Computed values

Calculations on wurtzite magnesium selenide (+1% isotropic strain within the (0001) plane) with r2SCAN (remark: without LO-TO splitting) yield a top zone-centre optical mode of 289 cm⁻¹.
Calculations on Ag2 Li1 Pd3 Sc6 [Immm] with r2SCAN yield a crystal density of 5.999 g cm⁻³, an average nearest-neighbor distance of 2.858 Å, a unit cell dimension a of 4.701 Å, a b-axis lattice constant of 6.747 Å, a c-axis lattice parameter of 14.17 Å and an average nearest-neighbor distance around Ag (CN = 8) of 2.899 Å.
Calculations on In4N3Sb [Pmm2] with HSE06 yield a lowest q = 0 optical phonon frequency ν_opt (minus sign if imaginary) of 57.38 cm⁻¹.
Calculations on Pt1 Si2 [Pnnm] with r2SCAN yield an average volume per atom of 16.0 Å^3/atom.